RbLiCu$_{2}$(SO$_{4}$)$_{2}$(OH)·H$_{2}$O (Cm) by r2SCAN+U → mean atomic volume 11.8 Å3/atom
ReP$_{3}$ (Pnma) by r2SCAN → mean atomic volume 15.5 Å3/atom
SmYNBr$_{3}$ (C2/m) by r2SCAN+rVV10 → mean atomic volume 26.2 Å3/atom
Tl$_{2}$CuI$_{2}$Cl$_{2}$ (I4/mmm) by r2SCAN+rVV10 → mean atomic volume 29.3 Å3/atom